Compound & Case & Theory & Remark & Infrared band strength per cell, summed over the two in-plane axes [km/mol] \\
\hline
OH-terminated α-cristobalite SiO$_{2}$(101) with 4.9 single Si-OH groups per nm² & band of the Si-O stretch of OH bonded to Hf and Si (one mode per cell) at the reacting site before the step O-HfCl3* + N2H4 → O-HfCl2(NHNH2)* + HCl (earlier: HfCl4 binds at O-H and loses Cl as HCl), lateral cell size 1.6 nm² & DFT (PBEsol) & not checked against measurements; less sure, as it couples to atoms that were held; rough, from few k-points & 440 \\